- Zr3CN2 (No. 12), strained +3.6% in shear between [001] and [010]: WC near-Fermi-level density of states (DOS, window half-width ≈ 0.4 eV) 0.287 states/eV per atom
- Cd3MnO4 (No. 221), ε_[001] = -4.5%, uniaxial: LDA near-Fermi-level density of states (DOS, window half-width ≈ 0.4 eV) 0.072 states/eV per atom
- V2Se3Te (No. 156), at the lattice parameters of Ta2Se3Te: PBE near-Fermi-level density of states (DOS, window half-width ≈ 0.4 eV) 0.608 states/eV per atom, near-E_F spin polarization 17.34 %, maximum spin magnetic moment on a single atom 1.086 μ_B
- orthorhombic TiNiSi, (001)-plane biaxial strain: -1.5%: WC near-Fermi-level density of states (DOS, window half-width ≈ 0.4 eV) 0.510 states/eV per atom
- In3Na5O4 (Pmm2), +1% uniaxial strain along [010], other dimensions held: r2SCAN+D3(BJ) (remark: doubtful) near-Fermi-level density of states (DOS, window half-width ≈ 0.4 eV) 0.118 states/eV per atom
- Mn3Cu3HgAl5 (No. 99): PBEsol near-Fermi-level density of states (DOS, window half-width ≈ 0.4 eV) 0.499 states/eV per atom, near-E_F spin polarization -26.50 %, maximum spin magnetic moment on a single atom 2.678 μ_B
- Pb3C2Ge (No. 156): PBEsol near-Fermi-level density of states (DOS, window half-width ≈ 0.4 eV) 0.238 states/eV per atom
- Mo6SnS8 (R-3), +1.6% uniaxial strain along [0001], other dimensions held: LDA (remark: doubtful) near-Fermi-level density of states (DOS, window half-width ≈ 0.4 eV) 0.473 states/eV per atom
- TaSiC2 (No. 156): PBE near-Fermi-level density of states (DOS, window half-width ≈ 0.4 eV) 0.297 states/eV per atom
- Ta2NbN3 (No. 25): PBE near-Fermi-level density of states (DOS, window half-width ≈ 0.4 eV) 0.113 states/eV per atom
- Hf2ZrTaO8 (Pmm2), -1% biaxial strain in the (001) plane: PBEsol (remark: doubtful) near-Fermi-level density of states (DOS, window half-width ≈ 0.4 eV) 0.300 states/eV per atom
- Hf7ZrC8 (No. 12), at 2.5 gigapascals: PBE near-Fermi-level density of states (DOS, window half-width ≈ 0.4 eV) 0.142 states/eV per atom
- NbTaSi2 (No. 25), at 2.5 gigapascals: r2SCAN+SOC near-Fermi-level density of states (DOS, window half-width ≈ 0.4 eV) 0.431 states/eV per atom
- HfSnSe4 (No. 74): PBEsol near-Fermi-level density of states (DOS, window half-width ≈ 0.4 eV) 0.244 states/eV per atom
- VNb2N3 (No. 12): r2SCAN near-Fermi-level density of states (DOS, window half-width ≈ 0.4 eV) 0.548 states/eV per atom
- In3Al3N4As2 (P3m1), +0.75% biaxial strain in the (0001) plane: r2SCAN near-Fermi-level density of states (DOS, window half-width ≈ 0.4 eV) 0.050 states/eV per atom, energy relative to the unstrained structure 1.066 meV per atom, average in-plane stress (σ_xx + σ_yy)/2 (tensile > 0) 1.496 GPa
- Nb2WMoS8 (No. 187), ε_[11-20] = +1%, uniaxial: rev-vdW-DF2 (remark: doubtful) near-Fermi-level density of states (DOS, window half-width ≈ 0.4 eV) 0.363 states/eV per atom
- ZrCo6Ge6 (No. 191), (0001)-plane biaxial strain: +1%: PBEsol near-Fermi-level density of states (DOS, window half-width ≈ 0.4 eV) 0.794 states/eV per atom
- W3MoSi8 (C2/m), +1.5% biaxial strain in the (010) plane: PBEsol near-Fermi-level density of states (DOS, window half-width ≈ 0.4 eV) 0.141 states/eV per atom, energy relative to the unstrained structure 10.47 meV per atom, average in-plane stress (σ_xx + σ_yy)/2 (tensile > 0) 8.149 GPa
- Mn2PBr (No. 8), ε_[100] = -2%, uniaxial: PBEsol near-Fermi-level density of states (DOS, window half-width ≈ 0.4 eV) 0.428 states/eV per atom, maximum spin magnetic moment on a single atom 3.684 μ_B
- W5Ge3 (No. 193), (10-10)-plane biaxial strain: -0.5%: PBEsol near-Fermi-level density of states (DOS, window half-width ≈ 0.4 eV) 0.688 states/eV per atom, energy relative to the unstrained structure 0.925 meV per atom, average in-plane stress (σ_xx + σ_yy)/2 (tensile > 0) -1.960 GPa
- NaMg14Ta (No. 187): SCAN near-Fermi-level density of states (DOS, window half-width ≈ 0.4 eV) 0.502 states/eV per atom
- Fe2Ni (No. 63): PBEsol near-Fermi-level density of states (DOS, window half-width ≈ 0.4 eV) 0.868 states/eV per atom, near-E_F spin polarization -46.75 %, maximum spin magnetic moment on a single atom 2.708 μ_B
- W2NbMoGe2Si6 (No. 6), (001)-plane biaxial strain: +2%: PBEsol near-Fermi-level density of states (DOS, window half-width ≈ 0.4 eV) 0.241 states/eV per atom, energy relative to the unstrained structure 15.23 meV per atom, average in-plane stress (σ_xx + σ_yy)/2 (tensile > 0) 8.473 GPa
- Fe3CoPt3Ni5 (No. 25): optB86b-vdW near-Fermi-level density of states (DOS, window half-width ≈ 0.4 eV) 0.922 states/eV per atom, near-E_F spin polarization -50.35 %, maximum spin magnetic moment on a single atom 2.928 μ_B
- TiMo4Cr3N8 (No. 156), at 8 gigapascals: PBEsol near-Fermi-level density of states (DOS, window half-width ≈ 0.4 eV) 0.520 states/eV per atom
- WTiSi2 (Pm), -0.8% uniaxial strain along [100]: PBEsol near-Fermi-level density of states (DOS, window half-width ≈ 0.4 eV) 0.559 states/eV per atom, energy relative to the unstrained structure 1.083 meV per atom, uniaxial stress (+ tensile, − compressive) -2.961 GPa
- Ti4Co7Ge6 (No. 229): PBEsol (remark: doubtful) near-Fermi-level density of states (DOS, window half-width ≈ 0.4 eV) 0.624 states/eV per atom
- Ti3VO8 (P-4m2): r2SCAN (remark: doubtful: the average over energy may be far from the value at the Fermi level itself, and can even change the other way) near-Fermi-level density of states (DOS, window half-width ≈ 0.4 eV) 0.227 states/eV per atom, near-E_F spin polarization 98.85 %
- SnGe4Pb (No. 4): SCAN near-Fermi-level density of states (DOS, window half-width ≈ 0.4 eV) 0.090 states/eV per atom
- Ta4GaTe4Se4 (No. 216): PBEsol (remark: doubtful) near-Fermi-level density of states (DOS, window half-width ≈ 0.4 eV) 0.412 states/eV per atom
- Al4TiC4 (No. 164): PBE near-Fermi-level density of states (DOS, window half-width ≈ 0.4 eV) 0.146 states/eV per atom